Re₃B (Cmcm, orthorhombic), uniaxial [100] strain of -1.5%
functional: PET-MAD-S 1.6 (machine-learned potential)
E(ε) − E(0): 2.859 meV/atom
longitudinal stress in uniaxial tension (+) or compression (−): -4.972 GPa

CdZn3S3Se (R3m), -1% uniaxial strain along [0001]
functional: PET-OMat-S (machine-learned potential)
E(ε) − E(0): 0.678 meV/atom
longitudinal stress in uniaxial tension (+) or compression (−): -0.951 GPa